Calculated properties

- Ba<sub>2</sub>HfO<sub>6</sub>Pb [P4/mmm], +4.5% uniaxial strain along [100]: DFT (PBE) cell length c 8.448 Å, calculated density 7.865 g/cm³, avg. NN distance r<sub>NN</sub> 2.293 Å, minimum first-shell distance around Hf 2.052 Å, distance from Hf to its farthest first-shell neighbor 2.232 Å, mean lateral strain ε<sub>lat</sub> -0.907 %
- BaCaTiO4 [I4mm], +1.6% biaxial strain in the (100) plane: DFT (PBEsol) cell length c 12.89 Å, calculated density 4.845 g/cm³, avg. NN distance r<sub>NN</sub> 2.122 Å, minimum first-shell distance around Ba 2.535 Å, distance from Ba to its farthest first-shell neighbor 2.842 Å, out-of-plane strain ε<sub>⊥</sub> for the (100) orientation -0.864 %
- HfSi<sub>2</sub>Ti [Pmmm]: DFT (PBEsol) (remark: doubtful) cell length c 4.305 Å
- high quartz (O<sub>2</sub>Si), -1.5% biaxial strain in the (10-10) plane: DFT (PBE) cell length c 5.504 Å, calculated density 2.408 g/cm³, avg. NN distance r<sub>NN</sub> 1.617 Å, minimum first-shell distance around O 1.614 Å, distance from O to its farthest first-shell neighbor 1.619 Å, out-of-plane strain ε<sub>⊥</sub> for the (10-10) orientation 1.511 %; vs observed: unstrained O2Si (β-quartz, P6222): a = 5.01, c = 5.446 Å, density = 2533 kg/m³ (high-temperature phase)
- HfNbO4 [No. 115], -0.75% axial strain in the [100] direction: DFT (PBEsol) cell length c 5.042 Å, calculated density 8.833 g/cm³, avg. NN distance r<sub>NN</sub> 2.045 Å, minimum first-shell distance around Hf 2.053 Å, distance from Hf to its farthest first-shell neighbor 2.061 Å, mean lateral strain ε<sub>lat</sub> 0.243 %
- AlGa<sub>3</sub>N<sub>4</sub> [P3m1], -1.2% biaxial strain in the (10-10) plane: DFT (PBEsol) cell length c 10.16 Å, calculated density 5.534 g/cm³, avg. NN distance r<sub>NN</sub> 1.913 Å, minimum first-shell distance around N 1.883 Å, distance from N to its farthest first-shell neighbor 1.944 Å, out-of-plane strain ε<sub>⊥</sub> for the (10-10) orientation 0.779 %
- BaClF [P4/nmm], -1.5% biaxial strain in the (100) plane: DFT (PBEsol) cell length c 7.050 Å, calculated density 4.804 g/cm³, avg. NN distance r<sub>NN</sub> 2.767 Å, minimum first-shell distance around F 2.591 Å, distance from F to its farthest first-shell neighbor 2.631 Å, out-of-plane strain ε<sub>⊥</sub> for the (100) orientation 1.307 %; vs observed: unstrained BaClF (tetragonal, P4/nmm): density = 4.51 g/cm³ (291 K); unstrained BaClF (PbFCl type, P4/nmm): c = 7.225 Å
- ZrSiC2 [P63mc]: DFT (PBEsol) (remark: doubtful) cell length c 11.22 Å
- tetragonal BaO<sub>2</sub> [I4/mmm]: DFT (PBE) (remark: doubtful) cell length c 6.959 Å; vs observed: a = 3.816, c = 6.851 Å (C11, tetragonal)
- CaHMgN [I4<sub>1</sub>md], +1.5% biaxial strain in the (100) plane: DFT (PBE) cell length c 10.27 Å, calculated density 2.371 g/cm³, avg. NN distance r<sub>NN</sub> 2.227 Å, minimum first-shell distance around Ca 2.308 Å, distance from Ca to its farthest first-shell neighbor 2.749 Å, out-of-plane strain ε<sub>⊥</sub> for the (100) orientation -0.674 %
- HfN<sub>5</sub>Ti<sub>4</sub> [I4/m], -1.5% biaxial strain in the (100) plane: DFT (r2SCAN) cell length c 4.244 Å, calculated density 7.467 g/cm³, avg. NN distance r<sub>NN</sub> 2.099 Å, minimum first-shell distance around N 2.076 Å, distance from N to its farthest first-shell neighbor 2.203 Å, out-of-plane strain ε<sub>⊥</sub> for the (100) orientation 0.892 %
- GeO<sub>4</sub>Si [I-4], -3% uniaxial strain along [100]: DFT (PBE) cell length c 7.610 Å, calculated density 2.941 g/cm³, avg. NN distance r<sub>NN</sub> 1.656 Å, minimum first-shell distance around Ge 1.754 Å, distance from Ge to its farthest first-shell neighbor 1.757 Å, mean lateral strain ε<sub>lat</sub> 0.150 %
- CuIn<sub>2</sub>Te<sub>4</sub> [I-4], +2% biaxial strain in the (100) plane: DFT (PBEsol) cell length c 12.26 Å, calculated density 6.107 g/cm³, avg. NN distance r<sub>NN</sub> 2.622 Å, minimum first-shell distance around In 2.800 Å, distance from In to its farthest first-shell neighbor 2.817 Å, out-of-plane strain ε<sub>⊥</sub> for the (100) orientation -2.408 %
- GeSi [P-6m2], -1.6% uniaxial strain along [11-20]: DFT (PBE) cell length c 13.06 Å, calculated density 3.841 g/cm³, avg. NN distance r<sub>NN</sub> 2.410 Å, minimum first-shell distance around Si 2.387 Å, distance from Si to its farthest first-shell neighbor 2.433 Å, mean lateral strain ε<sub>lat</sub> 0.305 %
- GeS [R3m]: DFT (PBE) (remark: doubtful) cell length c 9.943 Å
- N<sub>2</sub>NbZr [P3m1]: DFT-LDA (remark: doubtful) cell length c 5.857 Å